DFT results

* Ti(HF2)F2 (C2/m): r2SCAN energy of formation -2.95 eV per atom